compound	case	functional	remark	result
clean W(110) surface	reaction Mo(C6H6)2 → C12H11Mo* + H* (by C-H scission) at a full inhibitor layer of butanethiol (bound by BuSH → C4H9* + S* + ½ H2; 2.7 per nm²), less one molecule per cell,, 1.48 nm² supercell, gas pressure 10 Pa	transition-state theory on r2SCAN+rVV10	not checked against measurements; a higher saddle may lie on the way; a spectator ligand has slipped on or left its metal; an unconfirmed saddle; other bonds change too; the inhibitors move aside, over an unknown barrier; with estimated vibrations	base-10 logarithm of the reverse rate coefficient in s⁻¹ at 250 °C 5.7
bare TiN(100)	reaction [C4H10N]* + Ru(tmm)(CO)3 → [C4H10N]Ru(tmm)(CO)2* + CO (Ru(tmm)(CO)3 = tricarbonyl(trimethylenemethane)ruthenium) at a full inhibitor layer of butylamine (bound by BuNH2 → C4H10N* + ½ H2; 5.6 per nm²), less one molecule per cell,, 1.78 nm² cell, gas at 10 Pa	transition-state theory on rev-vdW-DF2//r2SCAN+rVV10	not checked against measurements; a higher saddle may lie on the way; a spectator ligand has slipped on or left its metal; an unconfirmed saddle; with estimated vibrations	base-10 logarithm of the reverse rate coefficient in s⁻¹ at 250 °C 9.2; log10 of the fraction of impinging molecules that react at 250 °C -25.8